Computed values

1. low-density a-InGaZnO₄ model with ρ = 5.24 g·cm⁻³, O atom (bonded to 1 In, 1 Ga and 2 Zn; 2.58 Å from the defect) at an O vacancy (charge +2; the missing O was bonded to 2 Ga and 1 Zn; nearest metals Zn at 1.7 Å, Ga at 2.6 Å, Ga at 2.8 Å, Ga at 3.6 Å and Ga at 3.7 Å): r²SCAN (remark: not checked against measurements; a learned potential made the glass; includes a lasting rearrangement of the glass; without the cell's charged background, about 0.2 eV higher per unit of positive charge; with the core hole its sign may differ) initial-state O 1s core-level shift (CLS) from the mean O binding energy in the defect-free film 0.15 eV, initial-state ΔBE(O 1s) vs. the same atom without the defect 0.18 eV
2. diamond cubic Si, interstitial Al, charge +2, spin 1/2, about Td symmetry, nucleus: Si with 4 Si at 2.36 to 2.43 Å and 1 Al at 2.48 Å, 2.48 Å from the atom with the most spin, mean of 4 alike: HSE06 (remark: the isotropic part lacks core polarization) ²⁹Si A-tensor principal component of least magnitude -56.0 MHz, ²⁹Si A-tensor principal component of second-largest magnitude -58.2 MHz, largest-magnitude principal value of the ²⁹Si hyperfine tensor -58.2 MHz
3. a-HfO₂/1L-MoS₂ heterostructure, Hf atom (bonded to 7 O at 2.01 to 2.28 Å and 1 H at 2.27 Å; bonded to the added H; 5.7 Å into the amorphous HfO2 from the interface) at interstitial H (charge +1; 3.7 Å into the amorphous HfO2 from the interface) in a stack: HSE06 on HSE06+D3(BJ) geometries (remark: one small model of the interface) IAO partial charge on Hf in the ground state 1.54 e
4. the gas-phase reaction SnMe3(NMe2) → SnHMe3 + MeN=CH2: ωB97M(2)//PBE0-D3(BJ) (remark: not checked against measurements) one-step enthalpy of the transition state relative to the reactants at 298 K 258.3 kJ/mol
5. hydrogen-passivated (2×1) reconstruction of the silicon (001) surface, outside the reaction site, reaction GeH3* + H* → GeH2* + H2(g) (elimination from an adsorbed fragment; the group's H leaves with the other site's H) at the two atoms of one dimer (Ge-GeH3 and Ge-H), surface supercell of 2.36 nm²: transition-state theory on HSE06-D3(BJ)//r2SCAN+rVV10 with a ωB97M-V cluster correction (remark: not checked against measurements; may be too high, as the path was followed without spin) decadic logarithm of the kinetic constant for passing over the barrier, k in s⁻¹, at 400 °C -3.7, decadic logarithm of the kinetic constant for passing over the barrier, k in s⁻¹, at 600 °C 0.5, decadic logarithm of the kinetic constant for passing over the barrier, k in s⁻¹, at 800 °C 3.1, decadic logarithm of the kinetic constant for passing over the barrier, k in s⁻¹, at 1000 °C 4.9
6. a-SiO₂ terminated by OH at an areal density of 4.1 nm⁻², band of the antisymmetric deformation of CH3 bonded to N (the higher in wavenumber of 2 such; 2 modes per cell) at the reacting site after the step O-H* + O-Hf(NEtMe)3* → (O)2Hf(NEtMe)2* + HNEtMe (earlier: Hf(NEtMe)4 binds at O-H and loses NEtMe as HNEtMe), simulation cell of 1.5 nm²: r2SCAN+rVV10 (remark: such values missed their lab check in r2SCAN+rVV10; one small patch, and a learned potential made the glass; the product may have lower forms) harmonic vibrational frequency (intensity-weighted average) 1502 cm^-1, harmonic vibrational frequency upon H-to-D isotopic substitution 1077 cm^-1
7. a free-standing (101) film of 8 cation layers cut from polar orthorhombic (Pca21) ZrO2, polar axis c, at -1.5% biaxial strain, bare, faces named by its polarization as cut: r2SCAN+rVV10 (remark: this method missed its lab check; the film left that phase as it relaxed, and what it became depends on the search) Δd_1,2/d_bulk (cation layers counted from the positive-polarization face) -14.7 %, Δd_2,3/d_bulk (cation layers counted from the positive-polarization face) 6.2 %, Δd_3,4/d_bulk (cation layers counted from the positive-polarization face) -0.4 %, Δd_4,5/d_bulk (cation layers counted from the positive-polarization face) -2.1 %, Δd_5,6/d_bulk (cation layers counted from the positive-polarization face) -0.4 %, Δd_6,7/d_bulk (cation layers counted from the positive-polarization face) 6.3 %
8. the gas-phase dissociation Ga(NMe2)3⁺ → Ga(NMe2)2⁺ + NMe2: ωB97M-V//ωB97X-D3(BJ) (remark: not checked against measurements) D(0 K) 2.04 eV
9. BC* on Si-terminated TaSi₂(101̄2): RPBE//rev-vdW-DF2 (remark: the same calculation in rev-vdW-DF2 missed its lab check) formation energy E_f with respect to gaseous BH₃, CH₄ and H₂ 0.91 eV
10. gas-phase reaction Hf(CH3O)(MeCp)2(CH3) + SiH3NHSiH3 → Hf(N(SiH3)2)(MeCp)2(CH3) + CH3OH, second reactant: a molecular model of an imide bridge; surface modeled: silicon nitride: ωB97X-D3(BJ) length of the reacting Hf–O bond in the first reactant 1.95 Å, BO_Mayer(Hf–O) of the reacting bond in reactant 1 1.03, Hirshfeld charge of Hf in the first reactant 0.56 e, r(H-N) for the reacting bond of reactant 2 1.01 Å, Mayer bond order in reactant 2 of the H–N bond involved in the reaction 0.91
11. dissociative electron attachment to gas-phase RhOCl yielding RhCl⁻ + O: CCSD(T)//ωB97X-D3(BJ) (remark: not checked against measurements; some of this molecule's thresholds have a large triples correction) E_th (thermochemical, 0 K) 2.38 eV
12. 8-formula-unit SrHfO₃ perovskite supercell with 2 Ca substituted for Sr, one SQS realization, zero-stress geometry, s.g. P21/m: PBEsol (remark: not checked against measurements) lowest zone-centre optical mode frequency (40-atom cell, LO–TO splitting neglected) 67 cm^-1, ω_max(Γ) (optical modes, 40-atom cell, no LO-TO splitting) 804 cm^-1
13. diamond (C), substitutional Re impurity, charge-state-specific ground-state geometry: r²SCAN lowest eigenvalue of the elastic dipole tensor in charge state 0 (positive for lattice expansion) 39.4 eV, second-largest principal component of the elastic dipole tensor for charge state 0 (positive if the defect expands the lattice) 39.4 eV, largest principal value of the elastic dipole tensor in charge state 0 (positive for lattice expansion) 46.0 eV
14. gaseous CuF(dmap)⁺, triplet, cation of: (1-dimethylamino-2-propoxo)fluorocopper: ωB97X-D3(BJ) (remark: a ground state's spin is unsure; the ion is at best metastable) distance between Cu and F 1.734 Å, distance between Cu and O 1.907 Å, distance between Cu and N 1.986 Å, angle subtended at Cu by F and N 103 degrees, angle subtended at Cu by F and O 169 degrees, angle subtended at Cu by N and O 88 degrees
15. Ag at the coincidence interface of Mo(110) with Ti-terminated TiN(111), one solute atom per 0.98 nm², matched at 14:13 surface cells, rotated by 0.8°, TiN strained by 0.2% and -2.7%: r²SCAN (remark: this method missed its lab check; an idealized interface, with no sites tried inside the TiN) Rice-Wang change in work of separation per solute atom, solute on the TiN fracture surface (negative if embrittling) -1.43 eV, change in work of separation per unit area, solute on the TiN fracture surface -0.23 J/m2
16. the gas-phase dissociative electron attachment e⁻ + MoFCl → MoF⁻ + Cl: PBE0-D3(BJ)//ωB97X-D3(BJ) (remark: not checked against measurements; a ground state's spin is unsure) E_th (thermochemical, 0 K) 3.39 eV
17. gas-phase dissociation MoO2(Me-amd) → MoO(Me-amd) + O, Me-amd: N,N'-dimethylacetamidinato: PBE0-D3(BJ)//ωB97X-D3(BJ) (remark: not checked against measurements) BDE at 0 K 6.70 eV
18. Pt₅La (#191), after r2SCAN structural relaxation: LAK + Boltzmann transport with a constant mean free path (remark: the same calculation in r2SCAN missed its lab check; so anisotropic that a polycrystal's value can lie far from the mean) 1/(e·abs(mean R_H)) at 295 K 5.63 ×10²² cm⁻³, Hall mobility at 295 K normalized to a 1 nm mean free path 1.02 cm² V⁻¹ s⁻¹
19. Sc2Ni (Fd-3m), r2SCAN structure: PBEsol ⟨v_F⟩ 0.945 ×10⁵ m/s
20. NH₃(ads) → NH₂(ads) + H(ads) on Mo(321) at a C precoverage of 9.0 nm⁻², A = 1.11 nm²: optB88-vdW//rev-vdW-DF2 (remark: not checked against measurements; the surface itself rearranges; the layer rearranges into a higher form than its reference, and a lower one may exist; the search may have missed a lower arrangement of the layer; may include a further rebuilding of the surface) reaction energy E_rxn, non-interacting separate adsorbates -0.54 eV
21. amorphous form of Mo₃₆Si₁₈N₄₆, spin-degenerate calculation: r²SCAN (remark: a learned potential made the glass) mean Bader charge q(Mo) 1.12 e, mean Bader charge q(N) -1.84 e, mean Bader charge q(Si) 2.54 e
22. gaseous CaO⁺, doublet, cation of: calcium monoxide: ωB97X-D3(BJ) zero-point energy E_ZP 0.040 eV, vibrational wavenumber in the harmonic approximation 643 cm^-1
23. bare Cu(111), reaction Ru(dmbd)(CO)3 → Ru(dmbd)(CO)2* + CO* (Ru(dmbd)(CO)3 = tricarbonyl(2,3-dimethylbutadiene)ruthenium) at a full inhibitor layer of pyridine (bound by pyridine → C5H4N* + ½ H2; 4.7 per nm²), less one molecule per cell,, 1.48 nm² cell: optB88-vdW//r2SCAN+rVV10 (remark: not checked against measurements) ΔE_r for forming the adsorbed products from the non-interacting reactants -0.31 eV
24. clean (0001) face of Al₂O₃ in the alpha phase, C atom (bonded to H and 3 F) of intact adsorbed CHF3, adsorption density 0.73 nm⁻²: r2SCAN ΔSCF on r2SCAN+rVV10 geometries (remark: not checked against measurements; less sure, as electrons probably drifted into a level that the hole pulls down) C 1s BE relative to that of C coordinated to H and 3 F in CHF₃ vapor -0.86 eV, final-state (screening) part of the C 1s shift (relative to C bonded to H and 3 F in gaseous CHF3) -1.45 eV
25. gas-phase protolysis RhCp(CO)2 + CH3OH → Rh(CH3O)(CO)2 + CpH: ωB97M-V//ωB97X-D3(BJ) (remark: this method missed its lab check on transition metals' reaction enthalpies) enthalpy of reaction at 298 K 179.5 kJ/mol, molar Gibbs energy change on reaction at 100 °C and a pressure of 1 bar 169.9 kJ/mol, molar Gibbs energy change on reaction at 200 °C and a pressure of 1 bar 167.7 kJ/mol, molar Gibbs energy change on reaction at 300 °C and a pressure of 1 bar 165.5 kJ/mol, molar Gibbs energy change on reaction at 400 °C and a pressure of 1 bar 163.5 kJ/mol
26. monoclinic (P21/c) ZrO2 with Ge on 6.25% of the cation sites, clamped to the polar phase's (111) plane at +3% biaxial strain, in its own lowest orientation, one quasi-random Zr30Ge2O64 cell: r2SCAN+rVV10 effective coordination number around Ge 5.7, average bond length l_av of Ge 1.938 Å, effective coordination number around Zr 6.6, average bond length l_av of Zr 2.139 Å, effective coordination number around O 3.3, average bond length l_av of O 2.121 Å
27. β-Si₃N₄, interstitial H next to Si on the N site, charge +1, spin 1/2, on the N site with 3 Si at a mean 1.74 Å, about Cs symmetry, nucleus: N with 3 Si at 1.75 to 1.77 Å, 2.57 Å from the atom with the most spin, mean of 2 alike: HSE06 (remark: this charge is never the stable one) ¹⁴N principal hyperfine coupling constant (smallest in magnitude) 20.3 MHz, principal component of A(¹⁴N) with the second-largest magnitude 20.5 MHz, largest-magnitude principal component of the nitrogen-14 hyperfine interaction 39.6 MHz, core polarisation term of the ¹⁴N isotropic HFCC -6.01 MHz
28. gas-phase dissociative ionization e⁻ + Si(iPr)3 → Si(iPr)2 + iPr⁺ + 2 e⁻: B2GP-PLYP-D3(BJ)//ωB97X-D3(BJ) (remark: not checked against measurements) E_th (thermochemical, 0 K) 9.72 eV
29. wurtzite AlN with Er on 41.7% of the cation sites, stress-free, one quasi-random Al28Er20N48 cell: r²SCAN (remark: the same calculation in r2SCAN+rVV10 missed its lab check) ε_∞,⊥ 5.27, high-frequency relative permittivity ε_∞ along c 5.40
30. gaseous SbS, name: antimony monosulfide: ωB97M-V without VV10//ωB97X-D3(BJ) (remark: not checked against measurements) orientationally averaged static electronic polarizability 9.49 Å^3
31. elementary step CH₃CHC* → CH₂CHC* + H* on the Ru/Si-terminated (110) surface of RuSi in the CsCl structure type: harmonic transition-state theory on RPBE//rev-vdW-DF2 log₁₀ of the forward rate constant k_f (s⁻¹) at 200 °C -1.5, log₁₀ of the forward rate constant k_f (s⁻¹) at 300 °C 1.1, log₁₀ of the forward rate constant k_f (s⁻¹) at 400 °C 2.9, log10 of the site-normalized backward rate constant in s⁻¹ at unit coverages, 300 °C 5.6
32. reaction AlH(N(CH3)2)2* → AlH(N(CH3)2)* + N(CH3)2* on Al/Co-terminated CoAl(110): optB88-vdW//rev-vdW-DF2 (remark: this method puts whole depositions too far uphill) reaction energy E_rxn, non-interacting separate adsorbates 0.35 eV